Simulation summary

At the DFT-r2SCAN level, the CsCl-type RuAl Σ3 (110)/(114)[1-10] asymmetric tilt boundary (remark: not checked against measurements) shows a γGB of 1.485 J/m^2 and a V_exc per unit area of 0.33 angstrom.